With ωB97M-V//ωB97X-D3(BJ), we obtain for gaseous AlH3(OH2) (name: aquatrihydridoaluminium) (remark: not checked against measurements; the ion is at best metastable; a dipole-bound anion wouldn't show in this basis) an EA (adiabatic, anion made up of loosely associated fragments) of -0.11 eV.